DFT results

## α-cristobalite SiO2(101) surface with 4.9 NH2/nm², band of the N-H stretch of NH2 bonded to Hf and Si (the higher in wavenumber of 2 such; one mode per cell) at the reacting site after the step N-H* + HfCl4 → N-HfCl3* + HCl, simulation cell of 1.6 nm²
PBEsol results
remark: one of several forms of this termination; the product may have lower forms
average length of the stretching bonds: 1.027 Å

## β-Si3N4(0001) with 6.0 F and 6.0 NH per nm², band of the antisymmetric Si-N stretch of NH bonded to two Si (mixed with the bend of NH bonded to two Si; motion of the slab's own bonds; 9 modes per cell), 1.5 nm² cell
PBEsol results
average length of the stretching bonds: 1.702 Å

## 2×1-reconstructed (100) face of silicon with each row consisting of identically oriented NH2–Si–Si–H dimers, band of the Si-H stretch of SiH bonded to three Si (one mode per cell) at the reacting site before the step N-H* + SiMe3(NMe2) → N-SiMe3* + HNMe2, simulation cell of 1.2 nm²
r2SCAN+rVV10 results
average length of the stretching bonds: 1.498 Å
Cartesian interatomic force constant along the bond: 15.5 eV/Å²

## surface-hydroxylated α-Al2O3(0001) with bridge-bonded OH at an areal density of 15.3 nm⁻², band of the O-H stretch of OH bonded to two Al (the lower in wavenumber of 2 such; one mode per cell) at the reacting site before the step O-H* + SiH3(NSi2H6) → O-SiH3* + disilazane, simulation cell of 1.4 nm²
r2SCAN+rVV10 results
average length of the stretching bonds: 0.961 Å
Cartesian interatomic force constant along the bond: 49.2 eV/Å²

## H-covered Ge(001)-2×1, with its top layer of Si, band of the Si-H stretch of SiH2 bonded to two Ge (4 modes per cell) at the reacting site before the step H* + H* → H2(g) (with both atoms from the first of two neighbouring top atoms that aren't dimerised (SiH-H and SiH-H); each site atom also has an outer H), simulation cell of 2.6 nm²
r2SCAN+rVV10 results
average length of the stretching bonds: 1.490 Å
Cartesian interatomic force constant along the bond: 16.2 eV/Å²

## adsorbate-free monoclinic HfO2(-111), band of the symmetric Si-C stretch of CH3 bonded to Si (one mode per cell) at the reacting site after the step SiMe3(NMe2) → SiMe3* + NMe2*, simulation cell of 1.3 nm²
r2SCAN+rVV10 results
remark: the product may have lower forms
average length of the stretching bonds: 1.866 Å
Cartesian interatomic force constant along the bond: 14.8 eV/Å²